{"formula": "amorphous In-Ga-Zn oxide (In:Ga:Zn = 1:4:1)", "case": "O atom (neighbours Ga at 1.79 Å (which has 4 O), Ga at 1.88 Å (5 O), Ga at 2.21 Å (5 O); 3.57 Å from the defect) at an O vacancy (charge +2; the missing O was bonded to 1 In, 2 Ga and 1 Zn; nearest metals In at 2.4 Å, Ga at 2.5 Å, Zn at 2.7 Å, Ga at 2.8 Å and Zn at 3.2 Å)", "xc": "LAK on r2SCAN geometries", "remark": "such values missed their lab check; a learned potential made the glass; includes a lasting rearrangement of the glass", "quadrupole coupling C_Q of ¹⁷O [MHz]": -3.32, "field-gradient asymmetry η": 0.82}
{"formula": "rutile GeO2 (P42/mnm) with Ti at 2.08% of the Ge positions and a dopant density of 7.5 × 10²⁰ /cm³", "case": "without spin-orbit coupling, periodic arrangement of neutral dopant atoms, undoped bulk r2SCAN cell dimensions", "xc": "TASK on r2SCAN geometries", "remark": "not checked against measurements", "band velocity relative to the undoped band's (corrected for the array's band folding, conduction band, at the level that one electron per dopant would reach)": 0.99, "spectral weight kept by the unfolded band (conduction band, at the level that one electron per dopant would reach) [%]": 97, "share of the band on Ti (conduction band, at the level that one electron per dopant would reach) [%]": 0.5, "share of the band on the replaced atom before doping (conduction band, at the level that one electron per dopant would reach) [%]": 1.2}